Calculated properties

According to r2SCAN+rVV10, C₆H₅IN₂O₂ [P1̄, No. 2] has a shear modulus of 7.9 GPa, a Young's modulus of 20.4 GPa, a Poisson ratio of 0.29, a density of 2.39 g/cm³, a hydrostatic bulk modulus of 12.7 GPa and a universal anisotropy index of 7.4.
According to r²SCAN, Co₁₂Pt₁₇ [I4̄3m, No. 217] has a shear modulus of 57.6 GPa, a Young's modulus of 160 GPa, a Poisson ratio of 0.39, a density of 16.8 g/cm³, a hydrostatic bulk modulus of 237 GPa and a universal anisotropy index of 0.99.
At the r²SCAN level, Mg₁₄ZnBi [Amm2, No. 38] shows a shear modulus of 18.0 GPa, a Young's modulus of 47.3 GPa, a Poisson ratio of 0.31, a density of 2.84 g/cm³, a hydrostatic bulk modulus of 41.3 GPa and a universal anisotropy index of 0.13.
According to r²SCAN, ScRuGa [Imma, No. 74] has a shear modulus of 61.2 GPa, a Young's modulus of 161 GPa, a Poisson ratio of 0.32, a density of 7.29 g/cm³, a hydrostatic bulk modulus of 145 GPa and a universal anisotropy index of 0.66.
According to r²SCAN, Ti₂(PO₄)₃ [R3̄c, No. 167] has a shear modulus of 44.3 GPa, a Young's modulus of 115 GPa, a Poisson ratio of 0.30, a density of 2.72 g/cm³, a hydrostatic bulk modulus of 79.4 GPa and a universal anisotropy index of 1.6.
At the r2SCAN+rVV10 level, BaAg₂BiP [P4/nmm, No. 129] shows a shear modulus of 26.0 GPa, a Young's modulus of 68.6 GPa, a Poisson ratio of 0.32, a density of 7.94 g/cm³, a hydrostatic bulk modulus of 63.0 GPa and a universal anisotropy index of 0.19.
According to r²SCAN, TiCu2 [Cmcm] has a shear modulus of 54.2 GPa, a Young's modulus of 145 GPa, a Poisson ratio of 0.34, a density of 7.39 g/cm³, a hydrostatic bulk modulus of 151 GPa and a universal anisotropy index of 1.5.
According to r²SCAN, Ti₂MnFeIr₂Ga₂ [P4̄m2, No. 115] has a shear modulus of 64.3 GPa, a Young's modulus of 171 GPa, a Poisson ratio of 0.33, a density of 10.8 g/cm³, a hydrostatic bulk modulus of 169 GPa and a universal anisotropy index of 3.9.